Calculated properties

Fe4Pd4Ni in I4/mmm; HSEsol (remark: doubtful: the run may have ended in a false, metastable or unconverged electronic or spin state); density of states within about 0.2 eV of the Fermi level 0.420 states/eV per atom; spin polarisation near the Fermi level -45.72 %; largest spin moment on one atom 3.394 μB